Simulation summary

Cd4 Mg2 Te7 Zn1 (space group No. 160) by PET-MAD-S 1.6+D3(BJ) (machine-learned potential) → shear modulus (VRH average) 13.43 GPa, isotropic Young's modulus in the Voigt–Reuss–Hill (VRH) scheme 36.25 GPa, C11 61.81 GPa, C12 30.36 GPa, C13 27.41 GPa, C33 67.49 GPa
Mg2TiGeO6 (space group R3) by r2SCAN0 → calculated E_gap 6.1 eV
La1 Rb1 S1 Te1 (space group No. 160) by hybrid DFT (HSE06) → calculated direct gap E_g,dir 2.935 eV
Cu1 Hf1 Ni2 (space group No. 123) by MACE-MPA-0 (machine-learned potential) (remark: without LO-TO splitting) → maximum zone-center phonon frequency (no LO-TO splitting) 191 cm^-1
Bi2 O6 Sr1 Zr1 (space group No. 148) by DFT (r2SCAN) (remark: doubtful) → harmonic mean of the directional hole effective masses 1.199 m₀
Cs2Te5 (space group C2/m), on the lattice of Rb2Te5 by DFT (r2SCAN) (remark: without LO-TO splitting) → maximum zone-center phonon frequency (no LO-TO splitting) 169 cm^-1
Cd1 Se1 (space group No. 225), under 2 GPa pressure by SCAN (remark: doubtful: the average over energy may be far from the value at the Fermi level itself, and can even change the other way) → density of states N(E) averaged over approximately E_F ± 0.2 eV 0.206 states/eV per atom, Fermi velocity averaged over the Fermi surface 3.424 10⁵ m/s
Cu2AlSi (space group Fm-3m) by SevenNet-l3i5 (machine-learned potential) → ΔE_f 0.0 eV/atom
Ni1 Sb1 Te1 (space group No. 31) by AM05 → density of states N(E) averaged over approximately E_F ± 0.2 eV 0.555 states/eV per atom
I1 Li6 O5 P1 (space group No. 216), same cell size and shape as Li₆PO₅Br by DFT (r2SCAN) → calculated E_gap 6.5 eV
Nb2Co3Rh3 (space group Fmmm) by hybrid DFT (HSE06) → density of states N(E) averaged over approximately E_F ± 0.4 eV 0.413 states/eV per atom, formation energy referenced to the Pm3̄m phases of NbRh₃ and NbCo₃ 38.72 meV/atom
Ca1 Ir2 Si1 Sn1 (space group No. 107) by hybrid DFT (HSE06) → calculated E_gap 0.0 eV